Calculations on one Sc atom on free-standing monolayer 1T-PtS2 with two S vacancies, one in each face and as close as they can be with HSE06+rVV10 on r2SCAN+rVV10 geometries (remark: not checked against measurements; the empty opening is metastable; a trap on the path costs more to leave; leaving the opening costs more) yield a barrier to pass through the sheet from where it lands of 0.34 eV. With r2SCAN+rVV10, we obtain for one Cl atom + pristine monolayer graphene (free-standing) (remark: r2SCAN+rVV10 missed the one such barrier measured; bonds of the sheet break open; the atom probably desorbs more easily than it passes) a barrier to pass through the sheet from where it lands of 13.69 eV. Calculations on one Sc atom on substrate-free monolayer 1H-WSe$_2$ with an isolated O_Se point defect in the top Se sublayer with HSE06+rVV10 on r2SCAN+rVV10 geometries (remark: not checked against measurements) yield a barrier to pass through the sheet from where it lands (from above) of 2.90 eV and a barrier to pass through the sheet from where it lands (from below) of 1.12 eV. With rev-vdW-DF2 on r2SCAN+rVV10 geometries, we obtain for one Si atom + pristine 1L-WSe$_2$ (1H phase, no substrate) (remark: r2SCAN+rVV10 missed the one such barrier measured; bonds of the sheet break open; new bonds form within the sheet; a trap on the path costs more to leave; the atom probably desorbs more easily than it passes; assumes that the spin changes freely; partly strain, at r2SCAN+rVV10's lattice constant) a barrier to pass through the sheet from where it lands of 1.47 eV. Calculations on single zinc atom on free-standing monolayer 1H-MoS$_2$ with O in place of both S atoms of one column with HSE06+rVV10 on r2SCAN+rVV10 geometries (remark: not checked against measurements) yield a barrier to pass through the sheet from where it lands of 4.44 eV. With rev-vdW-DF2 on r2SCAN+rVV10 geometries, we obtain for one Ta atom on free-standing monolayer 1H-MoSe2 with a vacancy of one Mo and three of its Se neighbours (cut from the upper face) (remark: not checked against measurements; a trap on the path costs more to leave; leaving the opening costs more) a barrier to pass through the sheet from where it lands (from above) of 0.85 eV and a barrier to pass through the sheet from where it lands (from below) of 1.19 eV. With rev-vdW-DF2 on r2SCAN+rVV10 geometries, we obtain for single Y atom on unsupported graphene with a six-carbon hole (one ring) functionalized with F, one per rim atom on all 6 rim atoms (remark: not checked against measurements; a trap on the path costs more to leave; leaving the opening costs more) a barrier to pass through the sheet from where it lands of 0.25 eV. Calculations on single Nb atom on freestanding monolayer 1H-WS$_2$ with one W and its six coordinating S atoms removed with r2SCAN+rVV10 (remark: not checked against measurements; the empty opening is metastable; leaving the opening costs more) yield a barrier to pass through the sheet from where it lands of 0.32 eV.